Relaxed structures from a DFT study of the gas-phase ligand exchange Ta(CH3)3Cl2 + Zn(C2H5)2 → Ta(C2H5)(CH3)3Cl + Zn(C2H5)Cl

They can include metastable forms and fragments. Learned potentials proposed many of the starting structures.

The reactants' complex (7 C, 2 Cl, 19 H, 1 Ta and 1 Zn atoms, singlet), relaxed in ωB97X-D3(BJ):
30
pbc="F F F"
Ta 1.159 -0.617 1.233
C 2.576 -1.283 2.694
H 2.638 -0.526 3.494
H 3.572 -1.348 2.222
H 2.318 -2.256 3.134
C -0.473 0.588 1.932
H -0.368 1.657 1.702
H -1.458 0.226 1.599
H -0.441 0.465 3.033
C 1.522 -1.158 -0.812
H 1.531 -0.298 -1.499
H 2.55 -1.572 -0.801
H 0.843 -1.933 -1.191
Cl 2.478 1.271 0.939
Cl -0.125 -2.519 1.563
Zn -1.161 0.59 -1.218
C -2.195 -1.073 -1.209
H -1.517 -1.94 -1.129
H -2.645 -1.147 -2.218
C -3.301 -1.183 -0.149
H -2.885 -1.221 0.872
H -4 -0.33 -0.185
H -3.905 -2.099 -0.274
C -0.27 2.325 -1.379
H 0.065 2.672 -0.387
H -1.059 3.038 -1.686
C 0.899 2.401 -2.372
H 1.753 1.785 -2.045
H 1.282 3.43 -2.483
H 0.614 2.054 -3.38
